Computed values

Formula, Case, Functional, Result
L10 PtCo, "silicon on the cobalt site (Si(Co)), 1 in every 16 substituted", HISS, electronic DOS in a window of about ±0.4 eV centered on the Fermi energy 0.292 states/eV per atom; spin polarization near EF -30.37 %; largest single-site spin moment (m_max) 2.481 Bohr magnetons
ZnTi2N MAX phase, "phosphorus on the nitrogen site (P(N)), 1 in every 8 substituted", HSE12, electronic DOS in a window of about ±0.4 eV centered on the Fermi energy 0.332 states/eV per atom